Nb2WMo2S10 in Cm by r2SCAN+D3(BJ) → volume 18.3 A^3/atom
K₂Sc₂TeSeS₂ in Cm, No. 8 by r²SCAN → volume 26.0 A^3/atom
CaLa₂Cu₂O₆ in I4/mmm, No. 139 by MACE-MPA-0 (machine-learned potential) → minimum optical phonon frequency ω_min at the Γ point (imaginary modes negative) 34.65 cm-1
AgCd2GaSe4 in I-42m, Sb substituting for Se, 1 in 16 by GGA-PBEsol (remark: doubtful) → total spin moment ms of the cell 0.333 Bohr magnetons, largest atomic spin magnetic moment 0.073 Bohr magnetons